OFR2 predicts that TiCuAg3Al in Amm2 (remark: doubtful: it includes the strain energy of another functional's geometry) has an E_mix (ref. TiCu₄Al and TiAg₄Al, both Cmmm) of 39.66 meV per atom.